Computed values

SrAg (Pnma, No. 62), (001) facet / r2SCAN / work function φ: 2.55 eV
Ti3NbAl2 (P-3m1, No. 164), (02-21) facet / r2SCAN / work function φ: 3.74 eV
Zr2CdN (P63/mmc, No. 194), (10-13) facet / r2SCAN / work function φ: 3.83 eV
RbMo3S3 (P63/m, No. 176), (10-10) facet / r2SCAN / work function φ: 2.95 eV
Ti3VMo (C2/m, No. 12), (31-1) facet / r2SCAN / work function φ: 3.63 eV
LiZrSb (P4/nmm, No. 129), (001) facet / r2SCAN / work function φ: 2.94 eV
ZrTi2S (P42/n, No. 86), (110) facet / r2SCAN / work function φ: 3.32 eV
Pt2In3 (P-3m1, No. 164), (10-10) facet / r²SCAN+rVV10 / work function φ: 4.37 eV
cubic perovskite BaMoO3 (Pm-3m), (210) surface / r²SCAN+rVV10 / work function φ: 2.43 eV
Ta4Nb2C5 (C2/m, No. 12), (10-1) facet / r2SCAN / work function φ: 3.65 eV
A15 niobium metal, (210) facet / r2SCAN / work function φ: 3.90 eV [measured: Nb (bcc, Im-3m): work function 4.01 eV]
Zr5TaSi4 (P4/m, No. 83), (211) facet / r2SCAN / work function φ: 3.83 eV
Fe3Ir5 (Cmmm, No. 65), (221) facet / r2SCAN / work function φ: 5.10 eV
SrCu4Sn2 (I4/mcm, No. 140), (100) facet / r2SCAN / work function φ: 2.97 eV
La2Ir2Si (C2/c), (31-1) surface / r2SCAN / work function φ: 3.11 eV
Ti2AuAl (I4/mmm, No. 139), (112) facet / r2SCAN / work function φ: 4.39 eV